First-principles data

Q: What does r²SCAN0 give for BiGaSO6 [No. 149]?
A: The calculated E_gap is 4.70 eV.

Task: estimate the PET-OMat-S (machine-learned potential) result for CdHg3ZnTe5 [No. 160].
Answer: B0 33 GPa

Q: What does DFT-r2SCAN give for CsLiTiF6 [P312]?
A: The unit-cell parameter a is 5.251 angstrom, the lattice constant c is 6.487 angstrom, the mass density is 3.234 g/cm³ and the nearest-neighbor distance averaged over all atoms is 2.015 angstrom.

Task: estimate the DFT-PBEsol result for CdCo3O4 [No. 166] (remark: not the ground state).
Answer: average volume per atom 10.0 A^3/atom

Task: estimate the DFT-r2SCAN result for MgCd2ZnTe4 [No. 160].
Answer: calculated Eg^dir 1.393 eV

Q: What does OFR2 give for ordered Hf0.25Zr0.75Au2 [No. 71]?
A: The average volume per atom is 18.3 A^3/atom.

Q: What does DFT-r2SCAN give for HgBe7S5Se3 [No. 156]?
A: The direction-averaged hole mass mh (harmonic mean) is 0.745 m0.

Task: estimate the DFT-PBEsol result for ordered In0.2Ga0.8P [No. 119].
Answer: average volume per atom 21.1 A^3/atom

Task: estimate the SevenNet-l3i5 (machine-learned potential) result for BaSiF [No. 166] (remark: without LO-TO splitting).
Answer: highest phonon wavenumber at q = 0 (without LO–TO splitting) 254 cm⁻¹

Q: What does DFT (LDA) give for Be3ZnS3Se [No. 160]?
A: The me* is 0.37 m0.

Q: What does r²SCAN+SOC give for HfZrTi4 [Immm]?
A: The mean density of states in a window of roughly ±0.4 eV centred on EF is 0.967 states/eV per atom.

Q: What does DFT-HSE06 give for GaGeO3 [No. 162] (-1.2% uniaxial strain along [11-20])?
A: The calculated E_gap is 4.01 eV.